* Sr2InOsO6 (space group P21/c, no. 14), (010)-oriented surface, terminated by O over O: r2SCAN meta-GGA outward shift δz of outer O atoms with respect to mid-slab -0.29 Å
* Nd3Au3Bi4 (space group I-43d), (211) surface, ending in Au over Bi, from the bulk band edges: r2SCAN+rVV10 (remark: 4f levels left out) VBM depth below vacuum 4.77 eV
* beta-lead(II) oxide, point defect Pb_i: r2SCAN+rVV10 with HSE06 band edges (remark: further charges may be stable) E(0/+1) - E_VBM 2.13 eV, E_CBM - E(0/+1) 0.82 eV
* Ca11Bi10 (space group I4/mmm), (101) surface, ending in 2 Ca over 2 Bi: r2SCAN+rVV10 work function Φ 3.17 eV
* C13H11ClCuN3 (space group Cmc21, no. 36), point defect S_Cl: DD-RSH-CAM (remark: further charges may be stable) E(-1/0) - E_VBM 2.95 eV, E_CBM - E(-1/0) 0.59 eV
* Heusler Ni2ZrAl, (100)-oriented surface, terminated by 2 Ni over ZrAl: r2SCAN meta-GGA work function Φ 4.48 eV
* nickel orthosilicate (Ni2SiO4) (space group Fd-3m, no. 227), vacancy-mediated Ni self-diffusion, ion charge: 2, path: the easiest: HSE06 on a learned potential's paths activation energy for migration 1.02 eV
* Mg6GeO8 (space group Fm-3m, no. 225), point defect F_O, site 24e at 0.23 0 0, in the growth that favours it most: r2SCAN with HSE06 band edges formation energy (charge +1, Fermi level at VBM) -2.63 eV, formation energy (charge 0, Fermi level at VBM) 2.72 eV, formation energy (charge -1, Fermi level at VBM) 7.84 eV
* ferroelectric barium aluminate, (0001)-oriented surface, terminated by 4 Al over 3 O, from the bulk band edges: r2SCAN meta-GGA conduction band minimum below the vacuum level 1.87 eV
* In3GaN4 (space group Cm), Ga vacancy, in equilibrium with the phases into which the crystal would decompose: r2SCAN with HSE06 band edges formation energy (charge +3, Fermi level at VBM) 2.35 eV, formation energy (charge +2, Fermi level at VBM) 3.07 eV, formation energy (charge +1, Fermi level at VBM) 3.51 eV, formation energy (charge 0, Fermi level at VBM) 4.51 eV
* zinc thioaluminate (ZnAl2S4) (space group Fd-3m, no. 227), point defect V_S, in the growth that favours it most: r2SCAN with HSE06 band edges (remark: further charges may be stable) midgap formation energy 1.00 eV
* BaSi6ON8 (space group Imm2), C on N's site, site 4d at 0 0.31 0.81: r2SCAN with HSE06 band edges (remark: further charges may be stable) emission bandwidth at room temperature for electron capture by a center of charge 0 0.69 eV
* CdSb2 (space group I4122), (110) surface, ending in half a plane of Cd over 2 Sb, from the bulk band edges: r2SCAN+rVV10 VBM depth below vacuum 4.71 eV
* rubidium ruthenate (Rb2RuO4) (space group Pnma, no. 62), (001)-oriented surface, terminated by Rb over 2 O, from the bulk band edges: HSE06 hybrid DFT conduction band minimum below the vacuum level 1.83 eV
* tetragonal double perovskite Sr2CdWO6 (space group I4/m, no. 87), (001)-oriented surface, terminated by O over 2 Sr and, on the other side, terminated by CdWO4 over O: r2SCAN meta-GGA surface energy averaged over both terminations 1.17 J/m^2, energy of occupied surface states above the valence band maximum 0.56 eV, mean direction-averaged surface stress (tensile positive) 1.3 N/m
* Ta2Sb2S7 (space group Imm2, no. 44), point defect N_S, site 4d at 0 0.11 0.85, in the growth that favours it most: r2SCAN+rVV10 with HSE06 band edges (remark: further charges may be stable) midgap formation energy 1.28 eV
* titanite-type CaSi2O5 (space group C2/c), (100) surface, ending in O over O and CaSi2O: r2SCAN meta-GGA energy of occupied surface states above the valence band maximum 0.23 eV, energy separation of unfilled surface states below the conduction-band bottom 0.58 eV, isotropic part of the surface stress tensor (positive for tension) 2.7 N/m
* ScGa7N8 (space group Cm, no. 8), Sc-site vanadium: r2SCAN with HSE06 band edges (remark: further charges may be stable) full width at half maximum of the emission band at room temperature for hole capture at charge +1 0.52 eV
* CaMg0.75Fe0.25Si2O6 (space group C2/c, no. 15), chemically disordered alloy: r2SCAN+U mean absolute spin magnetic moment within Fe atomic spheres 3.46 Bohr magnetons
* BaYAgSe3 (space group P21/m), (10-1) surface, ending in Ba over Se: r2SCAN+rVV10 isotropic part of the surface stress tensor (positive for tension) -0.5 N/m
* Rb4ThMo4O16 (space group C2/c), Th on Rb's site, site 8f at 0.11 0.25 0.21: DD-RSH-CAM E(+1/+3) - E_VBM 4.78 eV, E_CBM - E(+1/+3) 2.47 eV
* wurtzite aluminum nitride (space group P63mc, no. 186), N_i–N_i center: HSE06 hybrid DFT (remark: the host may rearrange around N_i–N_i(-4); N_i–N_i(-4) may not be converged) magnetic moment (q = -4) 0 Bohr magnetons
* strontium yttrium oxide (SrY2O4) (space group Pnma, no. 62), point defect La_Sr, in the growth that favours it most: r2SCAN with HSE06 band edges (remark: further charges may be stable) midgap formation energy -1.43 eV
* calcium diselenite (CaSe2O5) (space group Pbca, no. 61), point defect La_Ca, in the growth that favours it most: r2SCAN with HSE06 band edges (remark: further charges may be stable) midgap formation energy 0.83 eV